Within HSE06, Lu_Hf–Cu_i in monoclinic hafnium dioxide (charge -1, spin 1/2, about C1 symmetry, nucleus: Hf with 7 O at 2.07 to 2.28 Å and 1 Cu at 2.69 Å, 2.69 Å from the atom with the most spin) (remark: hardly checked against measurements for such a metal; this charge is never the stable one; the orbital term is left out, and may be large; the isotropic part lacks core polarization) is found to have an isotropic ¹⁷⁷Hf hyperfine coupling a of -2.89 MHz and an axial ¹⁷⁷Hf hyperfine coupling b (A∥ = a + 2b) of 3.52 MHz.